DFT results

Compound; Method; Shortest distance across [Å]; Interface dipole [eV]
P21/c MoO2(010) on Pnma SnSe(100); r2SCAN+rVV10; 2.66; 1.48